Simulation summary

We ran r²SCAN on HSE06 geometries on a vacancy of Ga in zinc-blende GaP [F-43m] (charge -2, spin 1/2, about C3v symmetry, nucleus: P with 3 Ga at 2.35 to 2.36 Å, with the most spin) (remark: the isotropic part lacks core polarization) and found that its isotropic ³¹P hyperfine coupling a is 538 MHz and its axial ³¹P hyperfine coupling b (A∥ = a + 2b) is 195 MHz.